First-principles data

| Crystal | Case | Method | Highest occupied orbital energy (0.8 Å apart) [eV] | Highest occupied orbital energy (0.9 Å apart) [eV] | Highest occupied orbital energy (1 Å apart) [eV] | Highest occupied orbital energy (1.1 Å apart) [eV] | Highest occupied orbital energy (1.2 Å apart) [eV] | Highest occupied orbital energy (1.3 Å apart) [eV] |
|---|---|---|---|---|---|---|---|---|
| isolated system of one neutral strontium atom and one neutral iridium atom | most stable electronic state found | scalar-relativistic r2SCAN | -2.37 | -2.65 | -2.81 | -2.91 | -2.97 | -3.02 |